Compound & Symmetry & Method & Drude plasma frequency [eV] & Square root of the mean-square Fermi velocity [×10⁵ m/s] & Product of resistivity and mean free path [×10⁻¹⁶ Ω m²] & Minimum unscreened plasma frequency [eV] & Largest principal plasma frequency [eV] & Electrical resistivity times electron mean free path (ρ·λ) for transport along the best axis [×10⁻¹⁶ Ω m²] \\
\hline
ScIr$_4$B$_4$ & P4$_2$/nmc & r²SCAN & 3.76 & 3.92 & 15.0 & 2.75 & 4.18 & 12.5 \\
Ba3Cu2O6 & I4/mmm & r²SCAN & 1.22 & 2.16 & 73.4 & 0.44 & 1.46 & 51.7 \\
In$_3$Sn$_2$ & R-3m & r²SCAN & 9.30 & 13.7 & 8.10 & 8.99 & 9.46 & 7.73 \\
MnNi$_4$Ga$_3$ & R-3m & r²SCAN & 5.20 & 5.34 & 10.7 & 3.95 & 5.73 & 9.18 \\
V$_4$MnGa & P4/mmm & r²SCAN & 2.27 & 1.89 & 22.2 & 1.43 & 2.59 & 18.3 \\
T2-phase Nb$_5$GeB$_2$ & - & r²SCAN & 3.09 & 3.78 & 20.6 & 2.96 & 3.16 & 19.6 \\
Ti$_6$NbGa$_5$ & Immm & r²SCAN & 2.08 & 2.02 & 23.8 & 1.79 & 2.29 & 20.7 \\
Ti$_{11}$Rh$_9$Pt$_4$ & Cmmm & r²SCAN & 2.56 & 2.77 & 23.9 & 1.64 & 3.58 & 13.6 \\